First-principles data

With LAK on r²SCAN geometries, we obtain for an H atom (neighbours In at 1.81 Å (which has 4 O), Zn at 1.85 Å (4 O); nearest O at 2.48 and 2.63 Å) at an O vacancy holding two H (charge 0; as two H on metals; the missing O was bonded to 3 Ga; nearest metals Ga at 1.6 Å, Ga at 2.1 Å, Ga at 2.8 Å, Ga at 2.9 Å and Zn at 3.3 Å) in amorphous InGaZnO4 (cooled at 3 K/ps) (remark: such values missed their lab check, which had only other elements; a learned potential made the glass; includes a lasting rearrangement of the glass) a ²H quadrupolar coupling constant (C_Q) of 0.067 MHz and an asymmetry ηQ of the quadrupole coupling tensor of 0.03.